Task: estimate the r2SCAN result for BaHf4Se8 (space group R-3m, No. 166).
Answer: net magnetization 0.00 μB per atom

Task: estimate the r2SCAN result for Sr16Al24O48Se3Br (space group F-43m, No. 216).
Answer: calculated band gap Eg 0.00 eV

Q: What does G₀W₀@r2SCAN give for CdBe2S3 (space group Fdd2, No. 43) (gap: G0W0)?
A: The calculated G0W0 direct quasiparticle gap is 4.57 eV.

Task: estimate the r2SCAN+rVV10 result for layered LiMoO2 (space group R-3m).
Answer: G-modulus 115 GPa and E 287 GPa